r2SCAN+rVV10 predicts that ScHfCo4 (space group F-43m, No. 216) has a computed electronic band gap of 0.00 eV.

PET-OMAD-S (machine-learned potential) gives Mg2CdZn2Se5 (space group I-4m2, No. 119) (remark: without LO-TO splitting) a highest phonon wavenumber at q = 0 (without LO–TO splitting) of 324 cm^-1.